Simulation summary

With r2SCAN on HSE06 geometries, we obtain for Zr replacing Hf neighboring Sc replacing Hf in m-hafnium oxide (charge +1, spin 1, about C1 symmetry, nucleus: Sc with 7 O at 2.11 to 2.21 Å, part of the defect, 2.16 Å from the atom with the most spin) (remark: not checked against measurements; the sign means little, as η is near 1) a ⁴⁵Sc quadrupolar coupling constant CQ of 8.54 MHz. With r2SCAN on HSE06 geometries, we obtain for Sc replacing Si neighboring B replacing Si in 4H-silicon carbide (4H polytype, charge -1, spin 1/2, on the hexagonal site of Si and the quasi-cubic site of Si, about Cs symmetry, nucleus: Sc with 5 C at 2.09 to 2.81 Å, part of the defect, 2.15 Å from the atom with the most spin) (remark: not checked against measurements) a ⁴⁵Sc quadrupolar coupling constant CQ of 13.8 MHz.